DFT results

β-Si₃N₄(0001) slab terminated by 6.0 NH₂ and 6.0 NH per square nanometer of surface, Cl atom (in Cl2Si; bonded to Si; one of 2 alike) of the adsorbed product of the step N-SiCl3* + H → N-SiCl2* + HCl (earlier: SiCl4 binds at N-H and loses Cl as HCl), at a coverage of 0.67/nm² by HSE06 ΔSCF on r²SCAN+rVV10 geometries (remark: its lab check passed, but had no case like this; the product may have lower forms) → core-level Cl 2p3/2 binding energy (from the vacuum level of the adsorbate-free surface, calibrated to one measured line) 204.05 eV
clean Ru(0001), Cl atom (in Cl4Ta; bonded to Ta, and to Ru of the surface; one of 3 alike) of the adsorbed product of the step TaCl5 → TaCl4* + Cl*, at a coverage of 0.99/nm² by PBEsol ΔSCF on r²SCAN+rVV10 geometries (remark: its lab check passed, but had no case like this; the product may have lower forms) → core-level Cl 2p3/2 binding energy (from the Fermi level, calibrated to one measured line) 198.88 eV
bare CoSi2(111), ending in a Si-Co-Si trilayer, Cl atom (bonded to Si and Co of the surface) of reacted InCl3 (split into Cl2In (on Co and Si) and Cl (on Co and Si)), coverage 0.91 per nm² by RPBE ΔSCF on r²SCAN+rVV10 geometries (remark: its lab check passed, but had no case like this; other products may be lower) → core-level Cl 2p3/2 binding energy (from the Fermi level, calibrated to one measured line) 198.81 eV
silicon (100) surface in the 2×1 reconstruction with one chlorine atom bonded to each dimer atom, surface Cl atom (bonded to Si, and to Hf of the adsorbate; 0.1 Å below the adsorbate-free surface's top heavy atom; one of 2 alike) beside intact adsorbed HfF4, at a coverage of 0.85/nm² by r²SCAN ΔSCF on r²SCAN+rVV10 geometries (remark: its lab check passed, but had no case like this; at best metastable, as a reacted form is lower) → core-level Cl 2p3/2 binding energy (from the vacuum level of the adsorbate-free surface, calibrated to one measured line) 205.03 eV